Calculated properties

When the formation of [CdBr(H2O)5]⁺ from [Cd(H2O)7]²⁺ and Br⁻ in aqueous solution with release of 2 H2O is calculated with ωB97M-V/C-PCM//B3LYP-D4 with no outer waters (remark: the same calculation in ωB97M-V/SMD missed its lab check), the log₁₀ K_bind (25 °C) is 9.5.
We ran harmonic transition-state theory on RPBE//rev-vdW-DF2 on the reaction NiCp(NO)* → Ni(cyclo[CCHCHCHCH])(NO)* + H* on Ni-terminated δ-Ni2Si(100) (axes b < a < c) precovered with 2.9 N(CH3)2 per nm² (simulation cell of 1.05 nm² in the surface plane) (remark: the surface itself rearranges; may be too fast, as any rise to the separated fragments isn't counted) and found that its decadic logarithm of the reactive sticking coefficient at 300 °C in the absence of blocking by the layer is -10.0.
We ran LAK on r2SCAN geometries on Nb-substituted In2O3 (Ia-3, 1.56% of In atoms replaced, dopant density 4.8×10²⁰ cm⁻³) (neutral dopant in a periodic supercell, site coordinated by 6 O, undoped r2SCAN lattice parameters, site symmetry 2, without SOC) (remark: not checked against measurements) and found that its Fermi-surface band velocity as a fraction of the undoped band's, corrected for folding by the dopant superlattice is 0.98, its band-unfolding weight on the Fermi surface is 97 %, its site-projected band weight on Nb (Fermi surface) is 0.8 % and its host band weight on the substitution site before doping (at the Fermi surface) is 0.9 %.
When the fluorine-on-oxygen substitutional defect in amorphous indium-gallium-zinc oxide (In:Ga:Zn molar ratio of 2:3:1) (O site originally coordinated by two Ga at 1.86 and 1.87 Å and one In at 2.30 Å) is calculated with r²SCAN (remark: a learned potential made the glass; not checked against measurements; one site in one model; includes a lasting rearrangement of the glass), the Fermi level, counted upwards from the conduction band minimum, at which the ion takes two electrons and parts into a neutral O vacancy and a distant ion (charge +1) is 0.79 eV.
When S on Si's site next to Zn on Si's site in diamond cubic Si [Fd-3m] (charge +1, spin 1/2, about Cs symmetry, nucleus: Si with 4 Si at 2.35 to 2.36 Å, 3.81 Å from the atom with the most spin, mean of 2 alike, the lower in isotropic coupling's size of 2 such) is calculated with PBEsol on HSE06 geometries (remark: probably depends on the cell's size; the isotropic part lacks core polarization), the ²⁹Si isotropic hyperfine coupling constant is -3.19 MHz and the ²⁹Si dipolar hyperfine coupling T (A∥ = a_iso + 2T) is -1.93 MHz.
We ran r²SCAN on a pair made of a Si-site vacancy and a substitutional P impurity at the Si site (V_Si–P_Si) in 4H-silicon carbide (4H polytype, charge -2, C1 but nearly Cs symmetry, atom: the defect's P, with 4 C as neighbours) and found that its largest eigenvalue of the on-site force-constant matrix (all other atoms held fixed) is 39.6 eV/Å², its second-largest eigenvalue of the single-atom Hessian (all other atoms frozen) is 28.7 eV/Å² and its on-site IFC (softest axis, other atoms fixed) is 25.0 eV/Å².
When antipolar orthorhombic (Pbca) Hf0.5Zr0.5O2 with Zn on 3.12% of the cation sites and compensating vacancies on 1.56% of the O sites (clamped to the polar phase's (001) plane at -2% biaxial strain, in its own lowest orientation, one quasi-random Zr16Hf15ZnO63 cell) is calculated with GGA-PBEsol (remark: not checked against measurements), the total energy difference with respect to the Pca2_1 ferroelectric film is -38.9 meV per formula unit.
When the reaction Ir(Me-amd)(CO)2* → Ir(CH3NC(CH3)NCH2)(CO)2* + H* on Ir(111) precovered with 15.5 Zn per nm² (1.61 nm² cell, Me-amd: N,N'-dimethylacetamidinate) is calculated with harmonic transition-state theory on optB88-vdW//rev-vdW-DF2 (remark: the same calculation in rev-vdW-DF2 missed its lab check on clean surfaces' barriers; may be too fast, as any rise to the separated fragments isn't counted), the log10 kf(200 °C) in s⁻¹ is -3.3, the log10 kf(300 °C) in s⁻¹ is -0.6, the log10 kf(400 °C) in s⁻¹ is 1.3 and the common logarithm of the reaction probability per molecule striking the surface from the gas at 300 °C is -8.2.
We ran HSE06 on r2SCAN geometries on Si_P at the Al core of the 30° Shockley partial dislocation in aluminium phosphide [F-43m] (Burgers vector 1/6⟨112⟩, line along ⟨110⟩, glide plane (111), core structure: glide set, with its core atoms paired along the line, one defect per 15.5 Å of line) (remark: not checked against measurements) and found that its thermodynamically stable defect charge state at the core, EF at 55% of the band gap above the VBM is 1 e, its thermodynamically stable defect charge state in bulk, EF at 55% of the band gap above the VBM is -1 e, its +1/0 charge-state transition energy in the bulk crystal, away from the dislocation, referenced to the bulk valence band edge is 0.20 eV and its 0/-1 charge-state transition energy in the bulk crystal, away from the dislocation, referenced to the bulk valence band edge is 0.69 eV.
We ran HSE on a pair made of a substitutional Zr impurity at the Hf site and a substitutional Zr impurity at the Hf site (Zr_Hf–Zr_Hf) in ferroelectric orthorhombic hafnia (charge -1, spin 1/2, about C1 symmetry, nucleus: Zr with 7 O at 2.08 to 2.27 Å, part of the defect and with the most spin) (remark: hardly checked against measurements for such a metal; much of the isotropic part may be the PAW potential's error; the isotropic part is numerically unsure by about 3 MHz; the electron may be partly the host's own; the orbital term is left out, and may be large; the isotropic part lacks core polarization) and found that its smallest-magnitude principal value of the ⁹¹Zr hyperfine tensor is 19.4 MHz, its intermediate-magnitude principal value of the ⁹¹Zr hyperfine tensor is 51.3 MHz and its largest-magnitude principal value of the ⁹¹Zr hyperfine tensor is 62.2 MHz.
We ran GGA-PBEsol on a 2-atom Pd cluster on bare RuO2(110) (lowest flat-lying form) (remark: the slab's magnetism may be an artefact) and found that its shortest Pd-Pd distance in the cluster is 2.64 Å, its shortest interatomic distance to O in the surface is 2.03 Å, its net Bader charge of the cluster is 0.53 e, its net spin magnetisation of the cluster by Hirshfeld partitioning is 0.0 Bohr magnetons and its cluster–support adhesion energy, E_adh (gas-phase cluster fixed in the adsorbed geometry as reference, positive for binding) is 4.34 eV.
When a pair made of a substitutional Be impurity at the Ga site and a substitutional B impurity at the Ga site (Be_Ga–B_Ga) in wurtzite gallium(III) nitride (most stable geometry for each charge state) is calculated with r²SCAN (remark: not checked against measurements), the lowest principal elastic dipole moment at charge 0 (positive sign: defect expands the lattice) is -22.3 eV, the intermediate principal elastic dipole component, charge 0 (sign convention: positive = expansive) is -22.2 eV and the largest eigenvalue of the defect force-dipole tensor at charge 0 (positive when the defect expands the lattice) is -14.4 eV.